r²SCAN+rVV10 predicts that monolayer CuLaP2S6 with a CuInP2S6-type structure (uniform polarization reversal at fixed lattice, starting with the dipole pointing down, s is the path length over all atoms) (remark: not checked against measurements) has a height of the mobile cation above the mid-plane of the layer at s = 0.28 Å of 1.08 Å, a height of the mobile cation above the mid-plane of the layer at s = 0.56 Å of 0.85 Å, a height of the mobile cation above the mid-plane of the layer at s = 0.84 Å of 0.62 Å, a height of the mobile cation above the mid-plane of the layer at s = 1.14 Å of 0.38 Å, a height of the mobile cation above the mid-plane of the layer at s = 1.43 Å of 0.18 Å and a height of the mobile cation above the mid-plane of the layer at s = 1.7 Å of 0.00 Å.